Crystal & System & Functional & Remark & Result \\
\hline
bare Ru(0001) surface & reaction RuO4 → RuO3* + O* at a full inhibitor layer of butanal (bound by butanal → C4H7O* + ½ H2; 3.8 per nm²), 1.57 nm² slab cell, gas phase at 10 Pa & transition-state theory on optB88-vdW//r2SCAN+rVV10 & not checked against measurements; from a constrained structure, not a true saddle; the inhibitors move aside, over an unknown barrier; the rate leaves out the wait in a deeper state, so may be far too fast; the top may be a constrained point on the way into the layer; with estimated vibrations & log10 of the rate constant of the reverse reaction in s⁻¹ at 250 °C -14.9; log10 of the reaction probability per impingement at T = 250 °C -0.5 \\
C49-TiSi2(021) slab (bulk axes a < c < b) with a layer of N adatoms on its Si-terminated surface & A = 1.36 nm² & r2SCAN+rVV10//rev-vdW-DF2 & not checked against measurements; the surface itself rearranges & mean formation energy per adsorbate at 9.6 per nm², against N2(g) -1.12 eV \\
otherwise H-covered 4H-SiC(000-1) with bilayer steps & reaction SiH2(g) → SiH2* (addition to dangling bonds; the Si atom bridges the two sites) at two neighbouring atoms of a step's edge (bare Si and bare Si), 2.62 nm² cell & ωB97M-V//r2SCAN+rVV10 & not checked against measurements; a structure isn't fully relaxed; its electronic state is in doubt; one of the step's bonds has already formed & reactant adsorption energy (negative if bound) -2.53 eV \\
the (112)[1-10] symmetric tilt grain boundary in rutile SnO2 & - & r2SCAN & - & r_max of interstitial sites (site centre to nearest nucleus) 2.14 Å \\
amorphous Ga2O3 (a-Ga2O3) & O atom (neighbours Ga at 1.77 Å (which has 4 O), Ga at 1.94 Å (3 O), Ga at 1.95 Å (6 O); 3.23 Å from the defect) at an O vacancy (charge 0; the missing O was bonded to 3 Ga; nearest metals Ga at 1.7 Å, Ga at 1.9 Å, Ga at 3.1 Å, Ga at 3.2 Å and Ga at 3.7 Å), 1 eV broadening, energies calibrated against the measured ZnO peak & r2SCAN with a full core hole & not checked against measurements; a learned potential made the glass; includes a lasting rearrangement of the glass & X-ray absorption cross-section σ at O K-edge peak 1 of 3 0.88 Mb; O K-edge XANES peak height (absolute cross section, 2nd of 3 peaks) 1.14 Mb; σ_peak (O K-edge XAS, peak 3 of 3) 0.42 Mb \\
B4 Zn0.67Mg0.33O with 2.08% Se occupancy of the anion site & fully relaxed Zn32Mg16O47Se supercell, one special quasi-random structure & r2SCAN+rVV10 & - & V per cation 23.75 Å³; c/a lattice parameter ratio 1.591; u_avg (wurtzite internal parameter) 0.3833 \\
the gas-phase dissociation SO2⁺ → SO + O⁺ & - & ωB97M-V//ωB97X-D3(BJ) & not checked against measurements & 0 K dissociation energy 6.94 eV \\
the gas-phase dissociation Mo(NtBu)Me2⁺ → Mo(NtBu)Me + CH3⁺ & - & ωB97M-V//ωB97X-D3(BJ) & not checked against measurements & 0 K dissociation energy 6.01 eV \\